Relaxed structures from a DFT study of Ti on Si's site at the Si core of the 30° Shockley partial in SiC (F-43m)

They can include metastable forms and reference structures, such as a clean host or a free molecule. Learned potentials proposed many of the starting structures, and made any amorphous part.

The defect in the dipole's cell (C288Si287Ti, charge +2), relaxed in r2SCAN:
576
Lattice="16.4965 -15.1155 0.7512 15.6266 15.1155 -0.6638 0 0 12.3218" pbc="T T T"
C 9.607 7.228 -0.27
Si 20.333 5.357 -0.16
C 20.321 7.229 -0.17
Si 11.404 7.849 -0.189
Si 22.09 7.863 -0.227
C 11.422 9.748 -0.172
Si 13.27 2.825 -0.085
Si 18.607 2.837 -0.065
C 13.222 4.711 -0.138
C 18.571 4.716 -0.116
Si 15 5.338 -0.117
C 14.985 7.225 -0.132
Si 16.765 7.852 -0.128
C 16.771 9.737 -0.107
Si 13.221 10.368 -0.112
Si 18.548 10.364 -0.126
C 18.569 12.247 -0.076
Si 11.667 0.3 0.045
Si 16.933 0.314 0.048
C 16.852 2.198 -0.043
C 13.266 12.263 -0.046
Si 15.072 12.897 -0.026
Si 15.265 -2.205 0.144
C 9.975 -0.364 0.117
C 15.177 -0.319 0.06
C 13.503 -2.835 0.169
Si 9.989 -2.252 0.229
Si 20.635 -2.208 0.204
C 22.524 -5.33 0.326
Si 8.254 -4.814 0.364
Si 24.319 -4.694 0.397
C 8.274 -2.995 0.359
C 24.334 -2.75 0.355
C 6.464 -5.392 0.452
Si 4.707 -2.234 0.544
Ti 24.642 0.466 0.52
Si 26.189 -2.203 0.625
C 4.736 -0.338 0.655
Si 3.05 0.318 0.739
C 31.685 -0.322 0.837
C 26.415 -0.325 0.869
Si 29.938 0.319 0.885
C 3.237 2.21 0.909
Si 5.06 2.818 0.973
Si 26.542 2.893 1.113
C 5.098 4.713 1.059
C 24.77 2.324 1.242
C 26.55 4.761 1.154
Si 6.904 5.314 1.192
Si 8.708 7.863 1.245
C 7.369 -0.503 1.258
C 8.785 2.144 1.319
C 10.525 4.701 1.332
Si 22.991 5.394 1.298
C 22.985 7.253 1.298
Si 10.565 2.807 1.388
Si 21.249 2.867 1.427
C 15.902 4.711 1.432
C 21.232 4.737 1.374
Si 12.312 5.332 1.385
Si 17.671 5.343 1.423
C 12.303 7.225 1.365
C 17.656 7.224 1.408
Si 14.092 7.85 1.405
Si 19.429 7.855 1.38
C 14.105 9.742 1.427
C 19.43 9.732 1.397
Si 15.893 10.369 1.443
C 14.179 2.195 1.48
C 19.511 2.206 1.483
Si 15.945 2.827 1.483
C 15.933 12.259 1.502
Si 17.723 12.894 1.491
C 12.525 -0.326 1.624
C 17.846 -0.319 1.605
C 23.158 -0.273 1.62
Si 9.001 0.268 1.572
Si 14.277 0.31 1.591
Si 19.587 0.326 1.596
C 14.406 -12.902 1.68
Si 16.194 -12.27 1.663
C 16.234 -10.381 1.726
Si 18.022 -9.754 1.74
Si 16.221 -4.72 1.742
C 16.176 -2.834 1.696
Si 12.609 -2.21 1.709
Si 17.941 -2.206 1.698
Si 12.7 -9.733 1.769
C 12.692 -7.856 1.792
C 18.034 -7.863 1.766
Si 14.469 -7.229 1.763
Si 19.822 -7.24 1.804
C 14.448 -5.347 1.753
C 19.816 -5.344 1.788
Si 10.889 -4.733 1.815
Si 21.603 -4.717 1.84
C 10.856 -2.854 1.781
C 21.575 -2.815 1.782
Si 7.36 -2.304 1.839
Si 23.362 -2.161 1.832
C 23.415 -7.888 1.924
Si 9.137 -7.244 1.894
C 9.125 -5.381 1.907
C 25.218 -5.333 1.971
Si 5.576 -4.762 2.007
C 5.59 -2.893 2.034
Si 27.025 -4.737 2.108
Si 5.799 0.273 2.111
C 27.061 -2.835 2.179
Si 28.881 -2.212 2.251
C 2.19 -0.326 2.272
Si 0.447 0.316 2.318
C 28.996 -0.312 2.398
Si 27.255 0.355 2.438
C 5.989 2.152 2.503
C 27.377 2.233 2.627
Si 25.664 5.381 2.72
Si 7.817 2.741 2.782
Si 23.881 2.903 2.797
C 7.813 4.662 2.769
C 23.886 4.762 2.811
Si 9.606 5.316 2.845
C 9.608 7.227 2.812
C 13.219 4.707 2.943
Si 20.334 5.359 2.922
C 14.986 7.224 2.948
C 20.322 7.233 2.91
Si 11.403 7.85 2.892
Si 22.092 7.871 2.852
C 11.419 9.752 2.908
C 11.483 2.183 2.971
C 16.853 2.198 3.036
C 22.151 2.234 2.959
Si 13.263 2.819 2.998
Si 18.606 2.837 3.016
C 18.571 4.717 2.963
Si 14.999 5.336 2.964
Si 16.767 7.853 2.953
C 16.777 9.74 2.973
Si 13.217 10.37 2.967
Si 18.558 10.368 2.954
C 13.256 12.266 3.032
C 18.601 12.258 3.002
C 15.191 -0.322 3.137
Si 11.584 0.301 3.138
Si 16.937 0.313 3.127
Si 22.222 0.366 3.087
Si 15.059 12.897 3.053
C 17.06 -12.904 3.193
Si 13.539 -12.259 3.237
Si 18.86 -12.276 3.208
C 13.512 -2.842 3.248
Si 15.27 -2.207 3.223
C 9.791 -0.344 3.217
C 20.502 -0.309 3.157
C 13.568 -10.375 3.295
C 18.906 -10.384 3.281
Si 20.703 -9.767 3.339
Si 15.352 -9.746 3.275
C 15.356 -7.86 3.299
Si 11.804 -7.235 3.345
Si 17.138 -7.235 3.302
C 11.786 -5.36 3.339
C 17.123 -5.346 3.291
Si 13.553 -4.724 3.294
Si 18.902 -4.722 3.312
C 18.86 -2.831 3.261
Si 9.945 -2.22 3.314
Si 20.631 -2.2 3.284
C 10.032 -7.874 3.404
C 20.721 -7.868 3.358
Si 22.514 -7.249 3.437
C 22.519 -5.335 3.408
C 24.319 -2.765 3.433
C 6.456 -5.375 3.532
Si 8.218 -4.734 3.45
Si 24.311 -4.7 3.478
C 8.18 -2.82 3.45
Si 4.769 -2.243 3.62
Si 26.152 -2.205 3.705
C 4.948 -0.35 3.711
Si 3.15 0.303 3.8
C 26.307 -0.301 3.945
C 31.646 -0.322 3.915
Si 29.901 0.323 3.959
C 3.262 2.197 3.983
Si 5.075 2.807 4.046
C 5.104 4.707 4.131
Si 26.547 2.905 4.198
C 26.545 4.763 4.242
Si 24.745 0.513 4.283
C 24.771 2.305 4.337
Si 6.906 5.313 4.269
Si 8.707 7.864 4.326
C 8.752 2.125 4.418
C 10.517 4.692 4.415
Si 22.99 5.386 4.367
C 12.301 7.222 4.444
C 22.985 7.248 4.369
Si 10.551 2.794 4.475
Si 21.249 2.86 4.502
C 15.903 4.71 4.513
C 21.231 4.732 4.452
Si 12.309 5.328 4.465
Si 17.672 5.342 4.503
C 17.656 7.223 4.489
Si 14.091 7.849 4.484
Si 19.428 7.853 4.462
C 14.105 9.741 4.504
C 19.428 9.729 4.481
Si 15.894 10.369 4.52
C 14.182 2.194 4.558
C 19.507 2.206 4.562
Si 15.947 2.826 4.563
C 15.935 12.26 4.573
Si 17.725 12.896 4.561
Si 16.184 -12.268 4.743
C 12.533 -0.329 4.672
C 17.837 -0.319 4.684
C 23.184 -0.286 4.679
Si 14.282 0.308 4.654
Si 19.579 0.323 4.668
C 14.391 -12.9 4.76
C 16.228 -10.38 4.806
Si 18.018 -9.752 4.821
C 18.031 -7.862 4.846
Si 14.467 -7.23 4.845
C 14.446 -5.348 4.836
Si 16.219 -4.721 4.824
C 10.857 -2.86 4.836
C 16.173 -2.835 4.778
Si 12.609 -2.213 4.776
Si 17.937 -2.206 4.778
Si 8.93 0.26 4.824
Si 12.696 -9.733 4.853
C 12.69 -7.857 4.875
Si 19.82 -7.24 4.885
C 19.813 -5.344 4.869
Si 10.889 -4.738 4.881
Si 21.599 -4.718 4.921
C 21.57 -2.814 4.863
Si 23.355 -2.182 4.909
C 23.416 -7.889 5.002
Si 9.137 -7.25 4.952
C 9.126 -5.387 4.951
C 25.216 -5.333 5.052
Si 5.573 -4.768 5.098
C 5.578 -2.903 5.146
Si 7.338 -2.297 5.1
Si 27.021 -4.73 5.189
C 27.049 -2.822 5.257
Si 28.874 -2.216 5.33
C 2.2 -0.324 5.312
Si 0.45 0.316 5.368
Si 5.723 0.29 5.364
C 28.979 -0.315 5.479
Si 27.249 0.357 5.571
C 5.958 2.177 5.602
C 7.342 -0.491 5.681
C 27.37 2.236 5.714
Si 25.659 5.393 5.805
Si 7.798 2.756 5.873
Si 23.867 2.924 5.909
C 7.808 4.671 5.851
C 23.88 4.777 5.887
Si 9.604 5.318 5.926
C 9.607 7.229 5.892
Si 22.091 7.859 5.929
C 11.5 2.184 6.05
C 22.147 2.226 6.035
C 13.222 4.71 6.022
C 18.571 4.715 6.045
Si 15.001 5.338 6.043
Si 20.334 5.354 6.001
C 14.986 7.224 6.028
C 20.321 7.227 5.99
Si 11.403 7.851 5.97
Si 16.765 7.852 6.033
C 11.421 9.752 5.984
Si 13.22 10.369 6.044
Si 18.549 10.363 6.034
C 16.852 2.197 6.119
Si 13.27 2.824 6.076
Si 18.608 2.835 6.096
C 16.771 9.737 6.052
C 18.57 12.247 6.083
C 13.264 12.265 6.105
Si 15.07 12.897 6.129
C 15.177 -0.32 6.222
C 20.489 -0.309 6.215
Si 11.667 0.299 6.206
Si 16.934 0.312 6.208
Si 22.213 0.351 6.166
C 17.062 -12.904 6.265
Si 13.534 -12.258 6.321
Si 18.863 -12.277 6.281
C 13.502 -2.837 6.33
C 18.855 -2.833 6.34
Si 15.265 -2.206 6.304
C 9.975 -0.364 6.278
C 13.566 -10.375 6.377
C 18.907 -10.385 6.356
Si 20.705 -9.771 6.416
Si 15.35 -9.747 6.356
C 15.355 -7.861 6.38
C 20.721 -7.871 6.437
Si 11.8 -7.229 6.427
Si 17.137 -7.236 6.383
C 11.777 -5.352 6.421
C 17.122 -5.348 6.372
Si 13.548 -4.72 6.375
Si 18.9 -4.723 6.392
Si 9.989 -2.253 6.39
Si 20.623 -2.198 6.361
C 10.023 -7.855 6.485
Si 22.515 -7.25 6.516
C 22.518 -5.336 6.488
Si 8.254 -4.816 6.524
C 8.274 -2.997 6.519
C 24.317 -2.766 6.513
C 6.464 -5.395 6.61
Si 24.312 -4.697 6.559
Si 4.708 -2.234 6.704
Si 26.148 -2.186 6.798
C 4.737 -0.338 6.813
Si 3.051 0.319 6.896
C 31.675 -0.321 6.984
Si 29.927 0.322 7.03
C 26.289 -0.283 7.071
C 3.238 2.21 7.068
Si 5.061 2.818 7.133
C 5.099 4.713 7.219
Si 26.526 2.907 7.287
C 26.545 4.768 7.323
C 7.369 -0.503 7.418
C 24.748 2.351 7.418
Si 6.905 5.314 7.353
Si 22.991 5.394 7.449
Si 8.708 7.866 7.407
C 8.786 2.144 7.48
Si 10.565 2.807 7.549
C 10.525 4.701 7.493
C 21.235 4.732 7.534
Si 12.312 5.332 7.544
C 12.304 7.225 7.524
C 22.985 7.254 7.454
Si 19.429 7.855 7.54
C 14.18 2.195 7.641
C 19.514 2.206 7.645
Si 15.946 2.827 7.644
Si 21.257 2.858 7.579
C 15.902 4.711 7.593
Si 17.672 5.343 7.583
C 17.657 7.225 7.569
Si 14.092 7.851 7.564
C 14.106 9.742 7.584
C 19.43 9.732 7.557
Si 15.894 10.369 7.601
Si 17.724 12.895 7.649
C 23.084 -0.308 7.697
Si 9.001 0.267 7.733
Si 19.595 0.324 7.742
Si 24.724 0.531 7.715
C 15.934 12.26 7.657
C 14.398 -12.901 7.836
Si 16.19 -12.27 7.821
C 12.526 -0.326 7.785
C 17.849 -0.319 7.767
Si 14.278 0.31 7.752
C 16.231 -10.381 7.885
Si 18.02 -9.755 7.9
Si 12.695 -9.731 7.933
C 18.032 -7.864 7.926
Si 14.467 -7.229 7.924
C 14.447 -5.347 7.915
C 19.811 -5.347 7.949
Si 16.22 -4.72 7.903
C 10.856 -2.854 7.942
C 16.175 -2.834 7.857
C 21.557 -2.824 7.942
Si 12.61 -2.21 7.87
Si 17.941 -2.205 7.858
C 12.691 -7.855 7.954
Si 19.82 -7.242 7.965
Si 10.889 -4.733 7.976
Si 21.595 -4.72 8
Si 7.36 -2.304 7.999
Si 23.33 -2.171 7.968
C 23.416 -7.887 8.085
Si 9.137 -7.244 8.053
C 9.126 -5.38 8.067
C 25.22 -5.33 8.132
Si 5.576 -4.763 8.165
C 5.59 -2.893 8.194
Si 27.028 -4.733 8.265
C 27.066 -2.832 8.33
Si 5.798 0.273 8.271
Si 28.891 -2.22 8.405
C 2.192 -0.326 8.426
C 29.035 -0.322 8.548
Si 0.45 0.317 8.469
Si 27.317 0.333 8.626
C 5.989 2.152 8.664
C 27.379 2.228 8.789
Si 7.817 2.741 8.943
C 7.813 4.662 8.93
Si 25.666 5.394 8.887
Si 23.885 2.961 8.991
C 23.88 4.802 8.98
Si 9.606 5.316 9.005
C 9.608 7.227 8.972
Si 22.092 7.874 9.01
C 11.483 2.183 9.132
C 22.166 2.235 9.124
C 13.219 4.707 9.103
C 18.573 4.718 9.124
Si 14.999 5.337 9.124
Si 20.335 5.359 9.079
C 14.986 7.225 9.109
C 20.323 7.233 9.07
Si 11.404 7.849 9.05
Si 16.767 7.854 9.113
C 11.422 9.748 9.065
C 16.776 9.742 9.133
Si 13.22 10.367 9.126
Si 18.558 10.369 9.114
Si 22.229 0.361 9.242
C 16.855 2.198 9.198
Si 13.263 2.819 9.158
Si 18.609 2.838 9.174
C 13.266 12.261 9.188
C 18.6 12.259 9.162
Si 15.067 12.896 9.211
C 17.062 -12.903 9.349
C 15.193 -0.321 9.3
C 20.509 -0.308 9.323
Si 11.584 0.302 9.299
Si 16.941 0.314 9.286
Si 13.539 -12.258 9.398
Si 18.861 -12.275 9.366
C 18.907 -10.383 9.441
Si 15.353 -9.746 9.436
C 13.513 -2.84 9.41
C 18.86 -2.83 9.423
Si 15.272 -2.206 9.385
Si 20.631 -2.2 9.444
C 9.791 -0.344 9.378
C 13.569 -10.374 9.455
Si 20.704 -9.765 9.5
C 15.356 -7.859 9.46
C 20.723 -7.865 9.519
Si 11.806 -7.231 9.507
Si 17.138 -7.234 9.463
C 11.787 -5.357 9.501
C 17.123 -5.345 9.453
Si 13.554 -4.721 9.456
Si 18.903 -4.722 9.472
Si 9.945 -2.219 9.475
C 10.034 -7.864 9.567
Si 22.517 -7.245 9.597
C 22.523 -5.329 9.567
Si 8.219 -4.733 9.611
Si 24.318 -4.687 9.635
C 8.18 -2.818 9.611
C 24.331 -2.74 9.586
C 6.456 -5.373 9.692
Si 4.769 -2.243 9.78
Si 26.191 -2.199 9.873
C 4.947 -0.35 9.871
Si 3.149 0.303 9.96
C 31.671 -0.324 10.07
Si 29.939 0.322 10.114
Si 24.812 0.533 10.055
C 3.261 2.198 10.143
C 26.446 -0.32 10.168
Si 5.075 2.808 10.206
C 5.105 4.708 10.292
Si 26.558 2.911 10.372
C 26.554 4.772 10.405
Si 6.907 5.314 10.43
C 24.789 2.336 10.521
Si 22.986 5.409 10.529
C 22.983 7.263 10.534
Si 8.708 7.866 10.485
C 8.751 2.125 10.579
Si 10.551 2.794 10.636
C 10.517 4.692 10.575
C 21.233 4.738 10.614
Si 12.309 5.328 10.626
C 12.301 7.222 10.605
C 17.656 7.224 10.65
Si 14.091 7.849 10.645
Si 19.428 7.854 10.622
C 19.428 9.73 10.641
C 14.182 2.195 10.719
C 19.511 2.208 10.724
Si 15.947 2.828 10.723
Si 21.251 2.867 10.654
C 15.903 4.711 10.673
Si 17.672 5.343 10.663
C 14.105 9.742 10.666
Si 15.894 10.369 10.682
C 15.935 12.26 10.736
Si 17.725 12.896 10.723
C 12.534 -0.328 10.833
C 17.841 -0.318 10.849
Si 14.282 0.31 10.814
Si 19.579 0.327 10.821
C 14.403 -12.9 10.915
Si 16.191 -12.267 10.901
C 16.175 -2.833 10.94
Si 12.61 -2.212 10.937
Si 17.94 -2.206 10.94
C 23.275 -0.251 10.883
C 16.233 -10.378 10.966
Si 18.021 -9.75 10.981
Si 12.703 -9.728 11.014
C 12.694 -7.853 11.037
C 18.035 -7.859 11.007
Si 14.47 -7.228 11.006
Si 19.824 -7.237 11.045
C 14.448 -5.345 10.998
C 19.819 -5.339 11.03
Si 10.89 -4.735 11.042
Si 16.221 -4.719 10.985
C 10.857 -2.858 10.997
C 21.584 -2.803 11.023
Si 8.929 0.26 10.985
Si 9.138 -7.242 11.114
C 9.127 -5.381 11.113
Si 21.607 -4.711 11.08
Si 23.375 -2.166 11.068
C 23.417 -7.887 11.163
C 25.22 -5.328 11.211
Si 5.573 -4.767 11.26
Si 27.031 -4.74 11.348
C 5.577 -2.902 11.308
Si 7.337 -2.297 11.261
C 27.075 -2.846 11.417
Si 28.899 -2.221 11.491
C 2.203 -0.324 11.476
Si 0.455 0.316 11.534
Si 5.721 0.29 11.525
C 29.062 -0.325 11.64
Si 27.346 0.325 11.698
C 7.341 -0.491 11.842
C 5.957 2.177 11.763
C 27.4 2.222 11.87
Si 7.798 2.756 12.034
C 7.808 4.671 12.012
Si 25.669 5.403 11.965
Si 23.88 2.972 12.057
C 23.881 4.807 12.05
Si 9.604 5.318 12.087
C 11.499 2.185 12.21
C 22.154 2.248 12.2
Si 22.169 0.38 12.326
C 17.064 -12.904 12.426
Si 18.865 -12.276 12.442
C 20.489 -0.316 12.386
Si 13.551 -12.259 12.481
C 13.574 -10.374 12.536
C 18.909 -10.384 12.517
Si 15.356 -9.745 12.517
C 15.359 -7.86 12.541
Si 17.14 -7.234 12.544
C 17.125 -5.345 12.533
Si 13.549 -4.718 12.536
C 18.863 -2.831 12.502
Si 20.706 -9.769 12.576
C 20.724 -7.868 12.598
C 10.026 -7.849 12.647
Si 11.803 -7.225 12.587
C 11.779 -5.349 12.582
Si 18.904 -4.722 12.553
Si 22.518 -7.247 12.677
